{"compound": "Pt₂Si", "space_group": "#139", "system": "(100) slab, 9.8 Å thick film", "method": "GGA-PBEsol", "surface energy per unit area [J/m^2]": 1.83}
{"compound": "HfMoN₂", "space_group": "#187", "system": "(112̄0) slab, 5.5 Å thick film", "method": "PET-OMAD-S (machine-learned potential)", "surface energy per unit area [J/m^2]": 1.26}
{"compound": "rock-salt InP", "system": "(001) slab, 10.9 Å thick film", "method": "GGA-PBE", "surface energy per unit area [J/m^2]": 0.32, "expt.": "InP (F-43m): surface energy = 0.86 J/m² ((110) face, fracture surface energy)"}
{"compound": "CoNiSi2", "space_group": "Pmc21", "system": "(010) surface, 17.2 Å film", "method": "r²SCAN", "surface energy per unit area [J/m^2]": 3.25}
{"compound": "CuPt-ordered In₀.₅Ga₀.₅As", "system": "(112̄0) slab, 8.3 Å thick film", "method": "PET-OMAD-S (machine-learned potential)", "surface energy per unit area [J/m^2]": 0.53}
{"compound": "hcp Ru", "space_group": "P63/mmc", "system": "(0001) surface, 10.7 Å film", "method": "EAM (force field)", "surface energy per unit area [J/m^2]": 3.03}
{"compound": "fcc La", "system": "(001) slab, 15.4 Å thick film", "method": "LDA", "remark": "doubtful: it includes the strain energy of another functional's geometry", "surface energy per unit area [J/m^2]": 0.85}
{"compound": "Li₂CaSi", "space_group": "#123", "system": "(110) slab, 10.0 Å thick film", "method": "SevenNet-l3i5 (machine-learned potential)", "surface energy per unit area [J/m^2]": 0.34}
{"compound": "Li₃Al₂", "space_group": "#166", "system": "(101̄1) slab, 11.1 Å thick film", "method": "rev-vdW-DF2", "remark": "doubtful: it includes the strain energy of another functional's geometry", "surface energy per unit area [J/m^2]": 0.95}
{"compound": "AuCu3-type ScIn₃", "system": "(111) slab, 12.9 Å thick film", "method": "LDA", "remark": "doubtful: it includes the strain energy of another functional's geometry", "surface energy per unit area [J/m^2]": 0.82}
{"compound": "W₅Mo₂", "space_group": "#12", "system": "(001) slab, 5.3 Å thick film", "method": "PET-OMat-S (machine-learned potential)", "surface energy per unit area [J/m^2]": 3.19}
{"compound": "NbAsP", "space_group": "#12", "system": "(100) slab, 7.9 Å thick film", "method": "r²SCAN", "surface energy per unit area [J/m^2]": 2.16}
{"compound": "YB₆", "space_group": "#221", "system": "(111) slab, 7.0 Å thick film", "method": "LDA", "surface energy per unit area [J/m^2]": 1.70}
{"compound": "SnIrO4", "space_group": "I41md", "system": "(110) surface, 9.3 Å film", "method": "MACE-MPA-0 (machine-learned potential)", "surface energy per unit area [J/m^2]": 1.24}
{"compound": "NaAlGe", "space_group": "#129", "system": "(100) slab, 10.5 Å thick film", "method": "PBE+D3(BJ)", "remark": "doubtful: it includes the strain energy of another functional's geometry", "surface energy per unit area [J/m^2]": 0.79}
{"compound": "ordered Sc₀.₇₅Al₀.₂₅N", "space_group": "#12", "system": "(010) slab, 7.7 Å thick film", "method": "PET-OMAD-S (machine-learned potential)", "surface energy per unit area [J/m^2]": 2.83}
{"compound": "Pb₂SnSe₂Te", "space_group": "#44", "system": "(100) slab, 8.7 Å thick film", "method": "r²SCAN", "remark": "doubtful: it includes the strain energy of another functional's geometry", "surface energy per unit area [J/m^2]": 0.23}
{"compound": "Ga3SbS4", "space_group": "I4/mmm", "system": "(100) surface, 13.7 Å film", "method": "GGA-PBE", "surface energy per unit area [J/m^2]": 0.13}
{"compound": "Fe₂CoNi", "space_group": "#123", "system": "(110) slab, 8.1 Å thick film", "method": "LDA", "remark": "doubtful: it includes the strain energy of another functional's geometry", "surface energy per unit area [J/m^2]": 2.46}
{"compound": "GaAlSb2", "space_group": "R3m", "system": "(11-20) surface, 4.4 Å film", "method": "PBE+D3(BJ)", "surface energy per unit area [J/m^2]": 0.60}
{"compound": "ε-Ag3Sn", "space_group": "Pmmn", "system": "(100) surface, 9.6 Å film", "method": "r²SCAN", "remark": "doubtful: it includes the strain energy of another functional's geometry", "surface energy per unit area [J/m^2]": 0.63}
{"compound": "InGa₂Al₃As₆", "space_group": "#8", "system": "(010) slab, 18.3 Å thick film", "method": "GGA-PBEsol", "surface energy per unit area [J/m^2]": 0.74}
{"compound": "Pt3Hg", "space_group": "Pm-3m", "system": "(111) surface, 11.6 Å film", "method": "r2SCAN+rVV10", "remark": "doubtful: it includes the strain energy of another functional's geometry", "surface energy per unit area [J/m^2]": 1.47}
{"compound": "fcc Ni", "system": "(110) slab, 8.7 Å thick film", "method": "GGA-PBE", "surface energy per unit area [J/m^2]": 2.29, "expt.": "Ni (Fm-3m): mean surface energy = 1.82 J/m²"}
{"compound": "L11 PtCu", "space_group": "R-3m", "system": "(11-20) surface, 9.6 Å film", "method": "EAM (force field)", "surface energy per unit area [J/m^2]": 2.61}
{"compound": "NaMoO2", "space_group": "R-3m", "system": "(11-20) surface, 4.2 Å film", "method": "r²SCAN", "remark": "doubtful: it includes the strain energy of another functional's geometry", "surface energy per unit area [J/m^2]": 1.44}
{"compound": "ordered PbS₀.₅Se₀.₅", "space_group": "#123", "system": "(110) slab, 6.0 Å thick film", "method": "PW91", "remark": "doubtful: it includes the strain energy of another functional's geometry", "surface energy per unit area [J/m^2]": 0.12}
{"compound": "CuTiSn", "space_group": "#186", "system": "(101̄0) slab, 15.3 Å thick film", "method": "PET-OMat-S (machine-learned potential)", "surface energy per unit area [J/m^2]": 1.36}
{"compound": "rock-salt ZnO", "space_group": "Fm-3m", "system": "(110) surface, 9.1 Å film", "method": "PBE+D3(BJ)", "remark": "doubtful: it includes the strain energy of another functional's geometry", "surface energy per unit area [J/m^2]": 1.81}
{"compound": "CuPt-ordered InGaSb2", "space_group": "R3m", "system": "(11-20) surface, 9.1 Å film", "method": "PET-OMAD-S (machine-learned potential)", "surface energy per unit area [J/m^2]": 0.43}
{"compound": "Ba₂PtAuAs₂", "space_group": "#187", "system": "(112̄0) slab, 4.4 Å thick film", "method": "PET-MAD-S 1.6 (machine-learned potential)", "surface energy per unit area [J/m^2]": 0.66}
{"compound": "TaRe₂", "space_group": "#139", "system": "(110) slab, 4.5 Å thick film", "method": "GGA-PBEsol", "surface energy per unit area [J/m^2]": 2.86}